Task: estimate the DFT (r2SCAN) result for La2Sc (#12).
Answer: volume 33.9 Å³/atom